Simulation summary

When boron-doped GaN, hexagonal BN-like polymorph with planarity enforced, 6.25% cation-site doping (fully relaxed, single Ga$_{45}$B$_{3}$N$_{48}$ SQS) is calculated with DFT-r2SCAN (remark: not checked against measurements), the cell parameter a is 3.227 Å and the c-axis length is 4.967 Å.
We ran DFT-r2SCAN on an In atom (bonded to 5 O; 3.88 Å from the defect) at interstitial H (charge -1; as H on metal; nearest metals Ga at 1.6 Å, Zn at 1.8 Å, Ga at 2.9 Å, In at 3.0 Å and Ga at 3.2 Å) in a-InGaZnO$_{4}$ (remark: not checked against measurements; a learned potential made the glass; usually not the lowest form at this charge; without the cell's charged background, about 0.2 eV higher per unit of positive charge; with the core hole its sign may differ) and found that its In 1s BE shift (initial state only) vs. mean In BE of the defect-free film is -0.33 eV and its initial-state In 1s core-level binding energy shift relative to the same atom in the defect-free structure is -0.04 eV.
When Lu-doped wurtzite Al$_{0.83}$Sc$_{0.17}$N with Lu on 4.17% of cation sites (stress-free, one Al$_{38}$Sc$_{8}$Lu$_{2}$N$_{48}$ SQS, most favourable unconstrained ferroelectric reversal path identified in a cell of 48 f.u.) is calculated with HSE06 on r²SCAN+rVV10 geometries (remark: not checked against measurements), the activation barrier for ferroelectric switching is 70.8 meV per formula unit.
When an isolated pair of neutral Ru and Hg atoms (lowest electronic state found, relative to the separate atoms) is calculated with scalar-relativistic r²SCAN (remark: not checked against measurements), the interaction potential at an internuclear distance of 0.4 Å is 7947.9 eV, the interaction potential at an internuclear distance of 0.45 Å is 5532.3 eV, the interaction potential at an internuclear distance of 0.5 Å is 3956.0 eV, the interaction potential at an internuclear distance of 0.6 Å is 2175.9 eV, the interaction potential at an internuclear distance of 0.7 Å is 1259.6 eV and the interaction potential at an internuclear distance of 0.8 Å is 740.8 eV.
We ran B3LYP-D4/C-PCM with no outer waters on aqueous-phase [In(CH$_{4}$N$_{2}$O)(H$_{2}$O)$_{5}$]3+ (octahedral, singlet, ligand bound by 1 carbonyl O; ligand, in any protonation state: urea) and found that its highest harmonic frequency is 3790 1/cm.
When interstitial B segregated to the (112)[1$\bar{1}$0] STGB of C11b-structured MoSi$_{2}$ (area per solute atom of 0.82 nm²) is calculated with RPBE (remark: not checked against measurements), the change in ideal work of separation per segregant atom, Rice-Wang thermodynamic model, segregant at its most favourable site on either fracture surface (negative if embrittling) is -0.54 eV.
We ran r²SCAN+rVV10 on Si(nPr)(OMe)3 adsorbed on bare Cu(111) (molecularly adsorbed at 0.67 per nm²) (remark: this method missed its lab check) and found that its adsorption energy E$_{ads}$ (negative = exothermic) is -1.29 eV.
When a C atom (bonded to 3 H and C; one of 4 alike) of intact adsorbed SiH3(NiPr2) on bare, unpassivated (100) TiN (coverage = 0.86/nm2) is calculated with r²SCAN on r²SCAN+rVV10 geometries (remark: the hole is probably overscreened in this small cell; a charge-transfer final state, so the main line may lie higher), the Q$_{Bader}$ of C (final state, incl. core-hole charge) is -1.18 e and the gain in QTAIM electron population of the adsorbate due to the core hole (exaggerates the charge transfer) is 0.65.